Simulation summary

Compound & Symmetry & System & Theory & Result \\
\hline
Hf6PtIn2 & P-62m & neutral Hf vacancy (13-fold site), cell size N_atoms = 27 & HSE06 & density of states within about 0.4 eV of the Fermi level 0.579 states/eV per atom \\
RuRh4 & C2/m & - & LDA & density of states within about 0.4 eV of the Fermi level 1.228 states/eV per atom \\
CaSi3 & I4/mmm & substitutional Bi impurity at the Si site (site 2 of 2), 1-in-48 replacement & r2SCAN+D3(BJ)-ATM & density of states within about 0.4 eV of the Fermi level 0.311 states/eV per atom \\
C54 titanium disilicide & Fddd & - & SOGGA & density of states within about 0.4 eV of the Fermi level 0.355 states/eV per atom \\
Ag4Zn & C2/m & In substituting for Zn, 1 in 7 & PBEsol & density of states within about 0.4 eV of the Fermi level 0.262 states/eV per atom \\
La4IrPdTe2 & P2/m & neutral Ir vacancy, cell size N_atoms = 32 & optB88-vdW & density of states within about 0.4 eV of the Fermi level 0.699 states/eV per atom \\
Cd3Sn4HgTe8 & C2/m & substitutional Pb impurity at the Sn site (site 1 of 2), 1-in-8 replacement & r2SCAN & density of states within about 0.4 eV of the Fermi level 0.285 states/eV per atom \\
In4Al2N5As & Cm & - & MS1 & density of states within about 0.4 eV of the Fermi level 0.071 states/eV per atom \\
Y4AuAsSe2 & P2/m & - & PBEsol & density of states within about 0.4 eV of the Fermi level 0.516 states/eV per atom \\
LaTi2Zn9 & R-3m & substitutional Zr impurity at the Ti site, x_Zr = 25% & r2SCAN & density of states within about 0.4 eV of the Fermi level 0.400 states/eV per atom; spin polarisation near the Fermi level -11.43 %; net spin moment of the cell 5.942 μB; largest spin moment on one atom 1.456 μB \\
La6CN2O3 & C2/m & neutral La vacancy (next to 3 N and 3 O), cell size N_atoms = 36 & PBEsol & density of states within about 0.4 eV of the Fermi level 0.206 states/eV per atom \\
La2Ir4CuAs3 & P-4m2 & neutral La vacancy, 30-atom cell & r2SCAN & density of states within about 0.4 eV of the Fermi level 0.423 states/eV per atom \\
YSi3 & I4/mmm & - & PBEsol & density of states within about 0.4 eV of the Fermi level 0.374 states/eV per atom \\
PtCu3Al4 & Im-3m & - & HSE06 & density of states within about 0.4 eV of the Fermi level 0.174 states/eV per atom \\
Sc2C & P-3m1 & Sb substituting for Sc, 1 in 18 & HSE06 & density of states within about 0.4 eV of the Fermi level 0.513 states/eV per atom \\
InSb3SeTe5 & R3m & - & HSE06+D3(BJ) & density of states within about 0.4 eV of the Fermi level 0.070 states/eV per atom \\
Ru9Ir7 & P3m1 & substitutional Pd impurity at the Ru site (site 7 of 9), x_Pd = 11.1% & PBEsol & density of states within about 0.4 eV of the Fermi level 0.955 states/eV per atom \\
La3Cu4Al4 & I-43m & - & r2SCAN & density of states within about 0.4 eV of the Fermi level 0.413 states/eV per atom \\
MnAuZn6 & P4/mmm & - & PBEsol & density of states within about 0.4 eV of the Fermi level 0.343 states/eV per atom; largest spin moment on one atom 3.014 μB \\
Fe4PtPd2Ni3 & P4mm & - & r2SCAN & density of states within about 0.4 eV of the Fermi level 0.773 states/eV per atom; spin polarisation near the Fermi level -56.56 %; largest spin moment on one atom 3.202 μB \\
UV2 & Fd-3m & neutral U vacancy, cell size N_atoms = 24 & HSE06 & density of states within about 0.4 eV of the Fermi level 1.157 states/eV per atom \\
Au7In3 & P-3c1 & - & r2SCAN & density of states within about 0.4 eV of the Fermi level 0.238 states/eV per atom \\
Zr6ZnBiSb & P-6 & - & rSCAN & density of states within about 0.4 eV of the Fermi level 0.645 states/eV per atom \\
Hf3RhCoCuAl3 & P-6 & neutral Hf vacancy, cell size N_atoms = 27 & r2SCAN+rVV10 & density of states within about 0.4 eV of the Fermi level 0.500 states/eV per atom \\